First-principles data

We ran GGA-PBEsol on orthorhombic ordered Sn0.25Ge0.75S0.25Te0.25Se0.5 [Amm2, no. 38] (remark: doubtful: the cells may differ in a second way, such as a distortion that only some of them made, so their differences needn't come from the stated change) and found that its ΔE relative to the Pm ordered structure (62% unlike pairs) is 11.46 meV atom⁻¹.